Computed values

crystal & symmetry & case & functional & t(E$_{pot}$,max) [fs] & recoil atom displacement at peak potential energy [angstrom] & d$_{min}$(B–B) reached in the cell [angstrom] & d$_{min}$(B–N) reached in the cell [angstrom] & d$_{min}$(N–N) reached in the cell [angstrom] \\
\hline
boron nitride & No. 216 & struck N lattice atom, one 32.6 eV recoil event along [-0.08 -1 -0.75] in a 184-atom cell at 0 K, 4-fold coordinated by B, launched 33° from the vector to a bonded neighbour, initial line of flight passing 0.4 Å from the N atom 2.5 Å ahead & r2SCAN molecular dynamics & 27.3 & 2.48 & 1.85 & 1.08 & 1.19 \\